Computed values

Crystal  Space group  Functional  Shear modulus [GPa]  Young's modulus [GPa]  Poisson ratio  Density [g/cm³]  Hydrostatic bulk modulus [GPa]  Universal anisotropy index
PtRu5  P-62m, No. 189  r²SCAN  175  446  0.27  14.1  330  0.22